HISS run on Cu4Rh2NiAl7 (No. 12) finished: theoretical energy band gap = 0.00 eV
HSE06 run on Cu2CdO4 (I41/a) finished: theoretical smallest direct gap = 1.724 eV
LAK run on ScMn2B6 (No. 71), lattice parameters set to YMn2B6 values finished: magnetization M = 0.47 μB/atom
PBEsol run on WMo3VC5 (No. 38), uniaxial strain ∥ [001]: +2% finished: theoretical energy band gap = 0.00 eV
rVV10 run on TiWS3Se (P3m1) finished: lowest q = 0 optical phonon frequency ν_opt (minus sign if imaginary) = 15.42 cm⁻¹
PBE+U run on ErMnO3 (P63cm) (remark: 4f levels left out) finished: theoretical band gap on the k-point mesh, which may exceed the true gap (0 if below 0.1 eV) = 1.25 eV
LDA run on Ta4V6SnSi (P-3m1) (remark: doubtful: it includes the strain energy of another functional's geometry) finished: ΔE_f = -0.19 eV atom⁻¹
r2SCAN run on Mg3P2O8 (No. 64), (001)-plane biaxial strain: +2% finished: a-axis lattice constant = 6.002 angstrom, lattice parameter b = 11.12 angstrom, c = 7.810 angstrom, ρ = 3.349 g/cm³, ⟨d_NN⟩ = 1.652 angstrom, d_min(P–first shell) = 1.538 angstrom [measured: unstrained Mg3P2O8 (monoclinic, P21/c): density = 2.74 g/cm³]